| Crystal | Space group | Theory | Density of states within about 0.4 eV of the Fermi energy [states/eV per atom] |
|---|---|---|---|
| V5S4 | I4/m, tetragonal | rev-vdW-DF2 | 0.640 |